DFT results

| Crystal | Case | Functional | Remark | Result |
|---|---|---|---|---|
| a-InGaZnO$_4$ obtained at a quenching rate of 270 K ps⁻¹ | In atom (bonded to 6 O at 2.11 to 2.27 Å), defect-free, quenched sample 1 | HSE06 on r²SCAN geometries | such values missed their lab check, which had only other elements; a learned potential made the glass | QCC C_Q for In-115 284 MHz |
| trifluoroacetylacetone (enol) adsorbed on amorphous SiO2 with 4.1 OH per nm² | coverage 0.69 per nm², intact | ωB97M-V//r²SCAN+rVV10 | the same calculation in r2SCAN+rVV10 missed its lab check; one small patch, and a learned potential made the glass; the surface is metastable, as it has a lower form | E$_{ads}$ (negative for stable adsorption) -1.05 eV |